First-principles data

formula & space group & system & method & mean density of states in a window of roughly ±0.4 eV centred on E$_{F}$ [states/eV per atom] \\
\hline
Sc3TaNb2C6 & C2/m & neutral C vacancy (site 2 of 2), 36-atom cell & r²SCAN & 0.197 \\